DFT results

## VCoNiSi3 (R3m), neutral Co-on-Si antisite (next to 3 Co and 1 Ni), 24-atom cell
PBEsol results
mean radial displacement of the defect's first coordination shell (positive outward): 0.036 Å
maximum change in position of a host atom: 0.213 Å

## Cr1 Nb3 S6 (No. 182), neutral Cr on the Nb site (site 2 of 2), 40-atom host supercell
PBEsol results
mean radial displacement of the defect's first coordination shell (positive outward): -0.107 Å
maximum change in position of a host atom: 0.146 Å